## BaPbBO3Br (space group P3), -1.2% biaxial strain in the (0001) plane
PBEsol results
computed E$_{g}$ (direct): 4.072 eV